Computed values

Q: What does r2SCAN-D4//ωB97X-D3(BJ) give for the gas-phase oxidative addition Rh(C2H4)Cp + H2O → RhH(C2H4)Cp(OH) (remark: the same calculation in ωB97M-V missed its lab check on activation energies)?
A: The activation enthalpy at 298 K (from separated reactants, singlet path) is 0.6 kJ/mol.

Task: estimate the ωB97M-V/SMD//B3LYP-D4 result for the first intermediate in the aqueous oxidation of the Si-Ge bond of SiH2(OH)-GeH3 (a cluster model of SiGe) by H2O2 (3 further explicit waters, etchant at 1 mol/L, multistep oxidation; at this point: adduct).
Answer: Si-Ge Wiberg bond order (bond to the leaving group) 0.86, intrinsic atomic orbital charge on the central Si 0.98 e and intrinsic atomic orbital charge on the leaving Ge 0.11 e

Q: What does RPBE//rev-vdW-DF2 give for the elementary step N2* → 2N* on Ir(211) with a F precoverage of 11.0 × 10¹⁴ atoms/cm² (slab cell with a surface area of 1.09 nm²) (remark: the barrier may be too high, as the path starts above the reactants' lowest state; the layer rearranges into a higher form than its reference, and a lower one may exist)?
A: The energy of the transition state relative to the gas-phase reactant is 3.25 eV and the energy of the transition state less that on the clean surface, both relative to the gas is 1.86 eV.

Task: estimate the ωB97X-D3(BJ) result for the gas-phase abstraction Ru(dmpd)2 + OH → Ru(CH3C(CH2)CHC(CH2)CH2)(dmpd) + H2O (dmpd: 2,4-dimethylpentadienyl).
Answer: reaction entropy at 298 K and 1 bar 22.8 J/(mol K) and zero-point contribution to the reaction enthalpy -2.8 kJ/mol

Q: What does DD-RSH-CAM give for Cr on Nb's site in B-Nb2O5 (C2/c)?
A: The distance from the Cr atom to its nearest neighbour, O (charge +1) is 1.54 Å, the displacement of the Cr atom from the lattice site (charge +1) is 0.09 Å, the distance from the Cr atom to its nearest neighbour, O (charge 0) is 1.71 Å, the displacement of the Cr atom from the lattice site (charge 0) is 0.23 Å, the distance from the Cr atom to its nearest neighbour, O (charge -1) is 1.87 Å and the displacement of the Cr atom from the lattice site (charge -1) is 0.21 Å.

Q: What does r2SCAN+rVV10//rev-vdW-DF2 give for HMe-amd adsorbed on Al-terminated θ-CuAl2(001) (HMe-amd: N,N'-dimethylacetamidine) (remark: the same calculation in rev-vdW-DF2 missed its lab check)?
A: The adsorption energy (negative if bound) is -2.33 eV and the formation energy (against CH4(g), NH3(g) and H2(g)) is 2.82 eV.

Task: estimate the optB88-vdW//rev-vdW-DF2 result for MoO2Br2 adsorbed on Mo(110) with an B precoverage of 23.2 nm⁻² (slab cell with a surface area of 1.12 nm²) (remark: the same calculation in rev-vdW-DF2 missed its lab check on clean surfaces).
Answer: adsorption energy (negative if bound) -0.65 eV

Task: estimate the ωB97M-V//ωB97X-D3(BJ) result for gaseous PtH2 (name: platinum dihydride).
Answer: Pt 5d share of the extra electron's orbital in the relaxed anion 47 %, H 1s share of the extra electron's orbital in the relaxed anion 42 %, share of the extra electron's orbital in the relaxed anion that lies outside the free atoms' occupied shells 10 % and root-mean-square radius of the extra electron's orbital in the relaxed anion 1.8 Å

Q: What does ωB97X-D3(BJ) give for the gas-phase insertion WF6 + SiCl2 → W(SiCl2F)F5?
A: The W-F distance (reacting bond in the first reactant) is 1.84 Å, the W-F Mayer bond order (reacting bond in the first reactant) is 1.09 and the Hirshfeld charge on the W in the first reactant is 0.99 e.

Task: estimate the HISS result for a 2Ga+1Al-backed N dangling-bond trap near SiO2 on polar-face Al0.25Ga0.75N (0.8 Å into the Al0.25Ga0.75N from interface 2, the N face, (000-1), of Al0.25Ga0.75N against SiO2, total charge 0, reaction: N• + H2 → N-H + H) (remark: one path at one site in one model; not checked against measurements).
Answer: reverse barrier 0.77 eV

Q: What does HSE06 ΔSCF on r2SCAN+rVV10 geometries give for an O atom (bonded to H and C; accepting an H bond from N, donating an H bond to O) of intact adsorbed hexafluoroacetylacetone (enol) on (0001) face of beta-Si3N4 bearing 6.0 NH2 and 6.0 NH species per square nanometre (areal coverage of 0.67 per square nanometer) (remark: not checked against measurements; at best metastable, as a reacted form is lower)?
A: The core-level O 1s binding-energy shift (relative to O bonded to H and C in gaseous Hhfac) is -4.42 eV.

Task: estimate the RPBE on r2SCAN geometries result for an Mo atom occupying an Ti site in amorphous Ti42Si8N50 (averaged over sites) (remark: not checked against measurements; a learned potential made the glass).
Answer: substitution energy (against bulk Mo and bulk Ti) 2.20 eV

Q: What does HSE06 hybrid DFT give for substitutional N on the O site complexed with an In vacancy (N_O–V_In) in IGZO (InGaZnO4) (P2/m, monoclinic) (row-ordered Ga/Zn, charge state 0, S = 1, at the In site coordinated by 6 O (average 2.19 Å) and the O site coordinated by 1 Ga and 3 In (average 2.15 Å), approximately C1 symmetry) (remark: such values missed their lab check; not corrected for spin contamination; values under 150 MHz may be the supercell's)?
A: The zero-field splitting D (spin-spin part only) is 34153 MHz and the size of the zero-field splitting E (spin-spin part only) is 111 MHz.

Q: What does transition-state theory on rev-vdW-DF2//r2SCAN+rVV10 give for the reaction SiMe2(C2H4CF3)(NMe2) → SiC6H13NF3* + CH3* (SiMe2(C2H4CF3)(NMe2) = (dimethylamino)dimethyl(3,3,3-trifluoropropyl)silane) on bare W(110) slab (1.13 nm² slab cell, gas phase at 10 Pa) (remark: this method missed its lab check on sticking probabilities; with estimated vibrations)?
A: The log10 of the net rate per site in s⁻¹, ignoring competing reactions (150 °C) is 1.2, the log10 of the net rate per site in s⁻¹, ignoring competing reactions (250 °C) is 0.2, the log10 of the net rate per site in s⁻¹, ignoring competing reactions (350 °C) is -0.4 and the log10 of the net rate per site in s⁻¹, ignoring competing reactions (450 °C) is -0.8.

Task: estimate the RPBE result for titanium nitride (TiN) (Fm-3m, cubic) (pure shear stress on the (110) plane in the [001] direction).
Answer: true shear stress (at 1.4% shear strain) 2.29 GPa, true shear stress (at 3.5% shear strain) 5.71 GPa, true shear stress (at 7% shear strain) 11.3 GPa, true shear stress (at 10.5% shear strain) 17.0 GPa, true shear stress (at 14% shear strain) 22.8 GPa and true shear stress (at 17.5% shear strain) 28.7 GPa

Task: estimate the HSE06 hybrid DFT result for an interstitial F atom (F_i) in ceria (CeO2) (remark: the guest may have taken a host atom's site).
Answer: distance from the F atom to its nearest neighbour, Ce (charge +3) 2.42 Å and distance from the F atom to its nearest neighbour, Ce (charge +1) 2.31 Å

Q: What does r2SCAN + SOC + Boltzmann transport with a constant mean free path give for Ca2Pd2Cd (Immm, orthorhombic) (r2SCAN-relaxed structure, a < b < c) (remark: the same calculation in r2SCAN missed its lab check)?
A: The ordinary weak-field Hall coefficient at 295 K (negative if electron-like) (field along a) is -0.136 ×10⁻¹⁰ m³/C, the ordinary weak-field Hall coefficient at 295 K (negative if electron-like) (field along b) is -0.229 ×10⁻¹⁰ m³/C, the ordinary weak-field Hall coefficient at 295 K (negative if electron-like) (field along c) is -0.814 ×10⁻¹⁰ m³/C and the ordinary weak-field Hall coefficient at 295 K (negative if electron-like) (averaged over directions) is -0.393 ×10⁻¹⁰ m³/C.

Task: estimate the r2SCAN+rVV10 result for the reaction Hacac → acac* + H* (by O-H scission, opening one of the surface's Si-O bonds; Hacac = acetylacetone (enol)) on SiOCH, modeled as methylated amorphous SiO2 with 2.8 Si-CH3 and 1.4 OH per nm² (in-plane cell area 1.45 nm²) (remark: not checked against measurements; one patch of a glass that a learned potential made; the slab may have a lower form).
Answer: reaction energy (from the separated reactants to the adsorbed products) -1.02 eV

Q: What does PBEsol + non-self-consistent spin-orbit coupling on rescaled r2SCAN geometries give for a free-standing 0.62 nm diameter [100] nanowire of tantalum arsenide (TaAs) (I41md, tetragonal) (wire stoichiometry Ta3As3, 6 atoms in the 1D unit cell, temperature 300 K, axial current flow) (remark: not checked against measurements)?
A: The ballistic conductance (Fermi level shifted by -0.2 eV) is 4.95 G₀, the ballistic conductance (Fermi level shifted by -0.1 eV) is 4.26 G₀, the ballistic conductance (Fermi level shifted by +0.1 eV) is 4.84 G₀ and the ballistic conductance (Fermi level shifted by +0.2 eV) is 4.01 G₀.

Q: What does DFT (PBEsol) give for As-for-Si substitution at the CSL interface of tetragonal MoSi2(110) and TiN(111) (Ti-terminated) (1 solute per 0.71 nm², 4:9 surface unit cell match, twist angle 0.1°, TiN strain 0.9% and 0.6%) (remark: the same calculation in r2SCAN missed its lab check; an idealized interface, with no sites tried inside the TiN; the conductor would break within itself first)?
A: The Rice-Wang change in the work of separation per solute atom (negative if embrittling) (solute on the TiN fracture surface) is -1.07 eV.

Q: What does RPBE-D3//r2SCAN+rVV10 give for NO2 adsorbed on hydroxylated α-Al2O3(0001), with 15.3 bridging OH per nm² (coverage 0.73 per nm², intact) (remark: not checked against measurements)?
A: The adsorption energy (negative if bound) is -0.34 eV.

Q: What does LAK on r2SCAN geometries give for an O atom (bonded to 1 In, 2 Ga and 1 Zn at 1.94 to 2.22 Å) in amorphous In-Ga-Zn-O (In:Ga:Zn = 1:1:2) (defect-free quenched configuration #1) (remark: such values missed their lab check; a learned potential made the glass)?
A: The quadrupole coupling C_Q of ¹⁷O is -1.31 MHz.

Task: estimate the RPBE//rev-vdW-DF2 result for an adlayer of Cp on Si-terminated IrSi(011) (axes b < a < c) (slab cell with a surface area of 1.57 nm²) (remark: not checked against measurements).
Answer: mean formation energy per adsorbate (0.6 per nm², against CH4(g) and H2(g)) 6.39 eV, mean formation energy per adsorbate (1.3 per nm², against CH4(g) and H2(g)) 6.38 eV, mean formation energy per adsorbate (1.9 per nm², against CH4(g) and H2(g)) 6.38 eV, mean formation energy per adsorbate (2.5 per nm², against CH4(g) and H2(g)) 6.38 eV, mean formation energy per adsorbate (3.2 per nm², against CH4(g) and H2(g)) 6.53 eV and mean formation energy per adsorbate (3.8 per nm², against CH4(g) and H2(g)) 6.69 eV

Q: What does rev-vdW-DF2 give for an ordered monolayer of the carboxylic acid C7H6O2 (R-COOH → RCOO* + H*, R = phenyl, H* on a surface anion) on adsorbate-free monoclinic HfO2(-111) surface (4.58 molecules/nm², 2 per cell) (remark: not checked against measurements)?
A: The reaction energy per molecule (from the uncoated surface and the gas, negative if favourable) is -2.37 eV and the reaction energy per area (from the uncoated surface and the gas, negative if favourable) is -10.9 eV/nm².

Task: estimate the r2SCAN+rVV10 result for the reaction Zr(C2H5)3* + F* → ZrF(C2H5)3(g) at the added Zr atom (originally bonded to 6 F) on β-ZrF4(100) with one added ZrF4 unit (1.54 nm² cell) (remark: not checked against measurements).
Answer: desorption energy of the etch product 1.91 eV

Q: What does HSE06 hybrid DFT give for C on O's site in HfZrO4 (Pc) (polar orthorhombic phase, Hf and Zr in alternate (001) planes, charge +3, spin 1/2, on the O site with 2 Hf and 2 Zr at a mean 2.19 Å, about C1 symmetry, nucleus: Hf with 6 O at 2.03 to 2.29 Å and 1 C at 2.26 Å, 2.26 Å from the atom with the most spin)?
A: The net spin on the atom (in its Voronoi cell) is 0.075 electrons, the net s spin on the atom (in its PAW sphere) is 0.001 electrons, the net p spin on the atom (in its PAW sphere) is 0.006 electrons and the net d spin on the atom (in its PAW sphere) is 0.065 electrons.

Q: What does scalar-relativistic MP2 give for a neutral Re atom interacting with a second neutral Re atom in vacuum (lowest-energy spin-unrestricted solution found) (remark: unlike r2SCAN's)?
A: The net number of unpaired spins (1.3 Å apart) is 2 and the net number of unpaired spins (1.5 Å apart) is 0.00.

Task: estimate the RPBE result for a single Ir adatom at a B step (with a triangular microfacet) of Cu(111) (remark: the adatom is metastable, as it's lower once it enters or rearranges the surface).
Answer: energy at the step's foot relative to the terrace -1.015 eV

Task: estimate the HSE06+D3(BJ) result for a •O≡Hf3 center near the interface of a-HfO2 with single-layer MoS2 (at a depth of 2.0 Å in amorphous HfO2 from interface 1) (remark: one site in one model; shallow levels aren't counted; the carrier is trapped on other atoms nearby).
Answer: stable charge with the Fermi level at the VBM of monolayer MoS2 0.00 e and stable charge with the Fermi level at the CBM of monolayer MoS2 -1 e

Task: estimate the PBEsol ΔSCF on r2SCAN+rVV10 geometries result for a surface Si atom (bonded to 3 Co and 2 Si, and to O of the adsorbate; level with the adsorbate-free surface's top heavy atom) beside intact adsorbed COS on pristine CoSi2(111) terminated by a complete Si–Co–Si triple layer (areal coverage of 0.91 per square nanometer) (remark: its lab check passed, but had no case like this; at best metastable, as a reacted form is lower).
Answer: core-level Si 2p3/2 binding energy (from the Fermi level, calibrated to one measured line) 99.89 eV and core-level Si 2p3/2 binding-energy shift (relative to the substrate's own line) 0.32 eV

Task: estimate the PBE0-D3(BJ)//ωB97X-D3(BJ) result for the gas-phase EI fragmentation SbO(OH) + e⁻ → [Sb(OH)]⁺ + O + 2e⁻ (remark: not checked against measurements).
Answer: thermochemical threshold energy at 0 K 12.63 eV

Task: estimate the a collision-limit estimate on ωB97M-V//PBE0-D3(BJ) result for the gas-phase reaction [ZnClI]2 → 2 ZnClI (remark: not checked against measurements).
Answer: log10 of an upper bound on the high-pressure rate constant in s⁻¹ (200 °C) 7.5, log10 of an upper bound on the high-pressure rate constant in s⁻¹ (300 °C) 9.2 and log10 of an upper bound on the high-pressure rate constant in s⁻¹ (400 °C) 10.4